Computed values

| Formula | Space group | System | Functional | Remark | ε$_{s}$ | expt. |
|---|---|---|---|---|---|---|
| La2STeH2 | P-3m1 | - | GGA-PBEsol | - | 15.2 | - |
| Ba$_{4}$BrClP$_{2}$ | P2/m | - | GGA-PBEsol | doubtful | 16.5 | - |
| BeTe$_{4}$Zn$_{3}$ | P-43m | - | GGA-PBEsol | - | 10.8 | - |
| CaN$_{4}$SrTi$_{2}$ | P4mm | - | r²SCAN+D3(BJ)-ATM | doubtful | 28.1 | - |
| F$_{6}$InNaRb$_{2}$ | I4/m | +3.6% biaxial strain in the (110) plane | r²SCAN | - | 9.4 | - |
| LiNbO3-type O$_{3}$TiZn | - | +1.6% uniaxial strain along [1-100] | r²SCAN | - | 34.7 | unstrained O3TiZn (ilmenite, R-3): static permittivity = 19 (ceramic, microwave, 10 GHz) |
| NiAs-type MgTe | P63/mmc | +1% biaxial strain in the (0001) plane | GGA-PBEsol | - | 19.8 | unstrained MgTe (β, wurtzite, P63mc): static permittivity = 6.1 |
| GaLaSe$_{2}$ | P2$_{1}$/m | - | GGA-PBEsol | - | 29.3 | - |
| Bi$_{3}$O$_{2}$S$_{4}$Sb | Cm | - | r²SCAN | - | 90.5 | - |
| RbIO3 | R3c | - | GGA-PBEsol | doubtful: it relaxed to a cell whose proportions differ from the given one's by over 8% | 8.6 | - |
| HgNaSe | C2/m | - | GGA-PBEsol | doubtful | 12.2 | - |
| Au$_{2}$S$_{3}$SeSnZn | P1 | - | GGA-PBEsol | doubtful | 16.8 | - |
| CaMgO$_{2}$ | R-3m | -0.8% biaxial strain in the (0001) plane | r²SCAN+D3(BJ) | - | 11.9 | - |
| O$_{4}$ScV | P2/c | -2.4% uniaxial strain along [010] | GGA-PBEsol | doubtful: two programs disagree under PBEsol | 27.7 | - |
| Br$_{2}$F$_{4}$GeRb$_{2}$ | I4/mmm | - | GGA-PBEsol | - | 5.0 | - |
| HRb | R3m | on the lattice of CsH | GGA-PBEsol | - | 11.7 | - |